Simulation summary

At the transition-state theory with Eckart tunneling on PW6B95-D3(BJ)//ωB97X-D3(BJ) level, the O-atom transfer Pt(PF3)3(g) + N2O(g) → PtO(PF3)3(g) + N2(g) (remark: the same calculation in ωB97M-V missed its lab check on rates; needs a change of spin, so may be far slower; a path in another spin may be far faster; strong spin-orbit coupling is left out; a far lower saddle may exist) shows a triplet-channel log₁₀[k_∞(100 °C)/(cm³ molecule⁻¹ s⁻¹)] of -50.5, a triplet-channel log₁₀[k_∞(200 °C)/(cm³ molecule⁻¹ s⁻¹)] of -42.5, a triplet-channel log₁₀[k_∞(300 °C)/(cm³ molecule⁻¹ s⁻¹)] of -37.3 and a triplet-channel log₁₀[k_∞(400 °C)/(cm³ molecule⁻¹ s⁻¹)] of -33.6. At the transition-state theory with Eckart tunneling on PW6B95-D3(BJ)//ωB97X-D3(BJ) level, the gas-phase protolysis W((CH3)3CN)2(N(CH3)2)2 + N2H4 → W((CH3)3CN)2(N(CH3)2)(NH2NH) + HN(CH3)2 (remark: the same calculation in ωB97M-V missed its lab check on rates) shows a log10 k at 100 °C (high-pressure limit, k in cm³ molecule⁻¹ s⁻¹) of -21.4, a log10 k at 200 °C (high-pressure limit, k in cm³ molecule⁻¹ s⁻¹) of -20.2, a log10 k at 300 °C (high-pressure limit, k in cm³ molecule⁻¹ s⁻¹) of -19.4 and a log10 k at 400 °C (high-pressure limit, k in cm³ molecule⁻¹ s⁻¹) of -18.8. At the transition-state theory with Eckart tunneling on PBE0-D3(BJ)//ωB97X-D3(BJ) level, the gas-phase ligand exchange Ti(N(CH3)2)2Cl2 + Si2H6 → TiH(N(CH3)2)2Cl + SiH3SiH2Cl (remark: not checked against measurements) shows a log10 k at 100 °C (high-pressure limit, k in cm³ molecule⁻¹ s⁻¹) of -30.4, a log10 k at 200 °C (high-pressure limit, k in cm³ molecule⁻¹ s⁻¹) of -27.2, a log10 k at 300 °C (high-pressure limit, k in cm³ molecule⁻¹ s⁻¹) of -25.1 and a log10 k at 400 °C (high-pressure limit, k in cm³ molecule⁻¹ s⁻¹) of -23.6. According to transition-state theory with Eckart tunneling on PW6B95-D3(BJ)//ωB97X-D3(BJ), Pt(CH3)2(CO)2 + CH3CH2OH → Pt(CH3CH2O)(CH3)(CO)2 + CH4 (gas-phase protonolysis) (remark: the same calculation in ωB97M-V missed its lab check on rates) has a log10 k at 100 °C (high-pressure limit, k in cm³ molecule⁻¹ s⁻¹) of -37.5, a log10 k at 200 °C (high-pressure limit, k in cm³ molecule⁻¹ s⁻¹) of -33.0, a log10 k at 300 °C (high-pressure limit, k in cm³ molecule⁻¹ s⁻¹) of -29.9 and a log10 k at 400 °C (high-pressure limit, k in cm³ molecule⁻¹ s⁻¹) of -27.7. According to transition-state theory with Eckart tunneling on PBE0-D3(BJ)//ωB97X-D3(BJ), the gas-phase ligand exchange Ni(acac)2 + Al(CH3)2Cl → Ni(acac)Cl + Al(acac)(CH3)2 (acac: acetylacetonate) (remark: not checked against measurements; in ωB97M-V at 300 °C it's limited by collisions, so only an upper bound; a ground state's spin is unsure; overstated, as the saddle lies below the reactants) has a log10 k at 100 °C (high-pressure limit, k in cm³ molecule⁻¹ s⁻¹) of -9.6, a log10 k at 200 °C (high-pressure limit, k in cm³ molecule⁻¹ s⁻¹) of -9.7, a log10 k at 300 °C (high-pressure limit, k in cm³ molecule⁻¹ s⁻¹) of -10.6 and a log10 k at 400 °C (high-pressure limit, k in cm³ molecule⁻¹ s⁻¹) of -11.5. At the transition-state theory with Eckart tunneling on CCSD(T)//ωB97X-D3(BJ) level, the exchange reaction GaF3(g) + SiCl(CH3)3(g) → GaClF2(g) + SiF(CH3)3(g) (remark: not checked against measurements; overstated, as the saddle lies below the reactants; its basis overbinds saddles with such heavy atoms, so the barrier is probably too low) shows a log10 k at 100 °C (high-pressure limit, k in cm³ molecule⁻¹ s⁻¹) of -11.1, a log10 k at 200 °C (high-pressure limit, k in cm³ molecule⁻¹ s⁻¹) of -11.8, a log10 k at 300 °C (high-pressure limit, k in cm³ molecule⁻¹ s⁻¹) of -12.3 and a log10 k at 400 °C (high-pressure limit, k in cm³ molecule⁻¹ s⁻¹) of -12.6. According to transition-state theory with Eckart tunneling on PBE0-D3(BJ)//ωB97X-D3(BJ), the gas-phase abstraction Mo((CH3)3CN)2(N(CH3)2)2 + OH → Mo(CH3C(CH2)(CH3)N)((CH3)3CN)(N(CH3)2)2 + H2O (remark: not checked against measurements; overstated, as the saddle lies below the reactants) has a log10 k at 100 °C (high-pressure limit, k in cm³ molecule⁻¹ s⁻¹) of -10.4, a log10 k at 200 °C (high-pressure limit, k in cm³ molecule⁻¹ s⁻¹) of -11.1, a log10 k at 300 °C (high-pressure limit, k in cm³ molecule⁻¹ s⁻¹) of -11.5 and a log10 k at 400 °C (high-pressure limit, k in cm³ molecule⁻¹ s⁻¹) of -11.8. According to transition-state theory with Eckart tunneling on ωB97M-V//ωB97X-D3(BJ), the gas-phase reaction MoO2Br2 + SiCl(OSiH3)3 → MoO2BrCl + SiBr(OSiH3)3 (second reactant: a molecular model of a chloride; surface modeled: silica) (remark: not checked against measurements) has a log10 k at 100 °C (high-pressure limit, k in cm³ molecule⁻¹ s⁻¹) of -33.2, a log10 k at 200 °C (high-pressure limit, k in cm³ molecule⁻¹ s⁻¹) of -29.8, a log10 k at 300 °C (high-pressure limit, k in cm³ molecule⁻¹ s⁻¹) of -27.5 and a log10 k at 400 °C (high-pressure limit, k in cm³ molecule⁻¹ s⁻¹) of -25.8.